crystal, symmetry, functional, remark, excess enthalpy over a mechanical mixture of P4/mmm AuCu and P4/mmm AuAg [meV atom⁻¹]
AgCu2Au3, "C2/m, #12", AM05, doubtful: it includes the strain energy of another functional's geometry, 30.25